Simulation summary

We ran PBEsol on GePb<sub>2</sub>SeTe<sub>2</sub> (C2/c, No. 15) and found that its density is 7.829 g/cm³, its mean distance to the nearest neighbour is 2.955 Å, its lattice constant a is 7.476 Å, its lattice constant b is 13.18 Å, its lattice constant c is 7.513 Å and its β of the conventional cell is 109.7 °.
When Cu<sub>2</sub>Pt<sub>3</sub> (P-3m1, No. 164) is calculated with SevenNet-0 (machine-learned potential), the volume is 14 Å³/atom.
When the (010) surface of HfMo<sub>2</sub>N<sub>4</sub>Ti (C2/m, No. 12) (7.2 Å thin film) is calculated with PBEsol, the density of states within about 0.2 eV of the Fermi level is 0.526 states/eV per atom.
We ran PBEsol on Au<sub>3</sub>Sb (Pmmn, No. 59) and found that its density is 15.34 g/cm³, its mean distance to the nearest neighbour is 2.864 Å and its mean distance from Sb to its 12 nearest neighbours is 3.079 Å.
We ran mTASK on a neutral In vacancy in CaMgIn (I4/mmm) (30-atom cell) and found that its density of states within about 0.4 eV of the Fermi level is 0.480 states/eV per atom.
We ran r²SCAN+SOC on the (100) surface of Ag<sub>2</sub>Pt (P2/m, No. 10) (13.8 Å thin film) and found that its density of states within about 0.2 eV of the Fermi level is 0.409 states/eV per atom.
We ran PBEsol on neutral antisite magnesium on the zinc sublattice in Ba<sub>3</sub>Mg<sub>4</sub>Zn<sub>4</sub> (I-42m, No. 121) (33-atom supercell, referenced to the pure elements) and found that its formation energy is 0.3 eV.
We ran TASK on the (010) surface of Ag<sub>2</sub>Cr<sub>2</sub>MnS<sub>6</sub> (C2/m, No. 12) (15.4 Å thin film) and found that its largest spin moment on one atom is 3.669 μB.